- C4H10Te (P1): PET-OMat-S+D3(BJ) (machine-learned potential) ΔEf -0.14 eV per atom
- Pb2ZrO6 (P-3m1): DFT (PBEsol) ρ_calc 9.196 g/cm^3, mean distance to the closest neighbouring atom 2.233 Å, lattice parameter a 3.588 Å, cell length c 9.742 Å, ⟨dNN⟩ (Pb site, 8-fold coordination) 2.309 Å
- GeH3Cl (Cmc21): HSE06+BSE exciton binding energy (lowest direct state) 1.543 eV, optical gap (lowest bright exciton) 4.736 eV, index of refraction n at a wavelength of 589 nm accounting for electron-hole attraction 1.788
- Al2PtIrMg4 (P-6m2), under 4 GPa: optB88-vdW DOS within ~0.2 eV of EF 0.439 states/eV per atom
- RuLaBa2O6 (R-3): HSE06 hybrid DFT theoretical band gap 2.24 eV
- Pt2NbSSe5 (P3m1), under 3 GPa: HSE06+D3(BJ) theoretical band gap 0.00 eV
- HfO3 (Cmcm): N12 theoretical band gap 3.20 eV
- Sn2PbBaO6 (P4/mmm): r2SCAN meta-GGA CBM effective mass 0.25 mₑ
- LaCuS3 (R-3c): DFT (PBEsol) DOS within ~0.4 eV of EF 0.400 states/eV per atom
- MgBa2As2 (Ibam): DFT (PBEsol) CBM effective mass 0.28 mₑ
- Pb5SnSe6 (P-3m1), +2% uniaxial strain along [0001]: PET-OMAD-S (machine-learned potential) mean atomic volume 28.2 Å³/atom
- Ni2In-type SrF2 (P63/mmc): mBJ strong optical absorption onset E_onset at 10 μm⁻¹ 9.380 eV, spectral reflectance at 589 nm 3.485 %, refractive index at 589 nm 1.459, k at 589 nm 0.000, refractive index at 193 nm 1.541, k at 193 nm 0.000 [measured: SrF2 (Fm-3m): refractive index = 1.43 (single crystal, at 1064 nm)]
- AlKSiO4 (I-4), (001) biaxial strain, ε = -1.5%: DFT (PBEsol) theoretical band gap 4.78 eV
- SnSe2 (R-3m), on the lattice of ZrSe2: r2SCAN+D3(BJ) bulk elastic modulus 34 GPa
- Sr2Zn4GeSi3 (P-4m2): WC DOS within ~0.2 eV of EF 0.186 states/eV per atom
- H2NiO2 (C2/m): DFT-LDA net magnetization 0.00 μB per atom